Within BLYP, orthorhombic LaNi2SbN(1 0 0) surface (Cmcm) (slab thickness = 3.8 Å) is found to have a DOS within ~0.2 eV of EF of 0.573 states/eV per atom.
Within PBEsol, monoclinic TiAlNb2C4 (C2/m) is found to have a DOS within ~0.2 eV of EF of 0.211 states/eV per atom, a Hill-averaged shear modulus GH of 183.9 GPa, a Young's modulus E in the Hill approximation of 450.7 GPa, a Poisson's ratio νH in the Hill approximation of 0.226, a speed of sound (longitudinal, polycrystalline) of 9.173 km/s and an isotropic aggregate VS of 5.461 km/s.
Within PBEsol, trigonal Ti2NbAl3(11-20) surface (P-3m1) (slab thickness = 4.5 Å) is found to have a DOS within ~0.2 eV of EF of 1.108 states/eV per atom.
Within PBEsol, a (100)-oriented film of Nb2Au (approximately 8 Å thick, with Ta on the outermost Nb sites) is found to have a DOS within ~0.2 eV of EF of 0.820 states/eV per atom.
Within PBEsol, monoclinic Hf5CN4(1 1 0) surface (C2/m) (slab thickness = 12.1 Å) is found to have a DOS within ~0.2 eV of EF of 0.305 states/eV per atom.
Within PBEsol, tetragonal VRu3Si2(1 1 0) surface (P4/mmm) (slab thickness = 8.2 Å) is found to have a DOS within ~0.2 eV of EF of 0.616 states/eV per atom and a spin polarisation in the vicinity of the Fermi level of 2.60 %.
The (11-20) surface of Hf2PbC (P63/mmc) (8.3 Å film) was studied in PBEsol, where its DOS within ~0.2 eV of EF equals 0.477 states/eV per atom.
monoclinic Pd4Cu3In2(0 1 0) surface (C2/m) (slab thickness = 4.0 Å) was studied in HISS, where its DOS within ~0.2 eV of EF equals 0.379 states/eV per atom.